Compound & Space group & Case & Functional & Remark & Result \\
\hline
ZrSnSSe3 & Cm, #8 & ε_biax = +1.6% in the (100) plane & rVV10 & - & density of states within about 0.2 eV of the Fermi level 0.284 states/eV per atom; energy relative to the unstrained cell 3.686 meV/atom; mean in-plane stress, positive in tension 1.402 GPa \\
CoNi4 & R-3m, #166 & +2.4% [0001] uniaxial strain & GGA-PBEsol & - & density of states within about 0.2 eV of the Fermi level 1.351 states/eV per atom; spin polarisation near the Fermi level -75.24 %; largest spin moment on one atom 1.679 μB; energy relative to the unstrained cell 6.715 meV/atom; uniaxial stress, positive in tension 8.710 GPa \\
BaP2O4H4 & Ccce, #68 & - & DD-r²SCANH & - & theoretical smallest direct gap 8.545 eV \\
Sn4Se3Te & - & sheet & HSE & - & ionization energy 4.61 eV \\
HfCo6Ge6 & P6/mmm & - & DFT-LDA & doubtful: it includes the strain energy of another functional's geometry & formation energy -0.43 eV/atom \\
TiZr2C2 & Immm, #71 & ε_biax = +3% in the (001) plane & GGA-PBEsol & - & density of states within about 0.2 eV of the Fermi level 0.517 states/eV per atom; energy relative to the unstrained cell 31.75 meV/atom; mean in-plane stress, positive in tension 11.44 GPa \\
TiCo2Sn & P4/mmm, #123 & ε_biax = -1% in the (001) plane & r²SCAN & - & strain normal to the (001) plane 0.755 % \\
brownmillerite Sr2In2O5 & Ima2 & - & PBE0 & - & theoretical band gap 3.01 eV \\